| Formula | Space group | System | Functional | Remark | Result | experimental value |
|---|---|---|---|---|---|---|
| YRuIn5 intermetallic | P4/mmm, No. 123 | - | PET-MAD-S 1.6 (machine-learned potential) | - | heat of formation -0.4 eV per atom | - |
| Ni2PdZn3 intermetallic | P4/mmm, No. 123 | - | PBEsol | doubtful: the cell is unstable against strain in DFT | elastic stiffness constant C11 165.0 GPa; elastic stiffness constant C12 189.2 GPa; elastic stiffness constant C13 151.3 GPa; elastic stiffness constant C33 217.4 GPa; elastic stiffness constant C44 104.9 GPa | - |
| Ti5Mo intermetallic | P-1, No. 2 | - | PBEsol | - | average volume per atom 16 Å³ per atom | - |
| CsRbTeF6 | P3, No. 143 | - | r2SCAN | without LO-TO splitting | top zone-centre optical mode 523 1/cm | - |
| MgLa4Cu | P4/mmm | - | PET-MAD-S 1.6 (machine-learned potential) | doubtful: it relaxed to a cell whose proportions differ from the given one's by over 8% | average volume per atom 31 Å³ per atom | - |
| CdZn4Te4S | I-4, No. 82 | - | DSH | - | computed smallest direct gap 2.327 eV | - |
| β-Si3N4 | - | at 9 GPa | r2SCAN | - | length of lattice vector a 7.519 Å; cell parameter along the c axis 2.876 Å; density ρ 3.309 g/cc; mean nearest-neighbour (NN) spacing 1.713 Å; shortest N–neighbor distance in the first coordination shell 1.711 Å; maximum first-shell N–neighbour separation r_max 1.717 Å | Si3N4 (β, P63/m) at ambient pressure: a = 7.608, c = 2.91 Å, density = 3.1 g/cm³ (ceramic, hot-pressed) |
| Ta3W intermetallic | Fm-3m, No. 225 | on the lattice of V3W | LDA | - | computed E_gap 0.0 eV | - |